Calculated properties

Formula & System & Method & Remark & Gibbs energy of the third intermediate relative to the separated reactants (with the bond broken and a new group on the center, 25 °C) [kJ/mol] & Gibbs energy of the fourth transition state relative to the separated reactants (H transfer, 25 °C) [kJ/mol] & Gibbs energy of the product complex relative to the separated reactants (25 °C) [kJ/mol] \\
\hline
water-induced Si–Ge bond scission in aqueous Si(OH)3-Ge(GeH3)3 (a molecular model of SiGe) & associative mechanism, in pure water, 3 extra water molecules treated explicitly & ωB97M-V/SMD//B3LYP-D4 & this method missed its lab check & 33.3 & 37.4 & -79.4 \\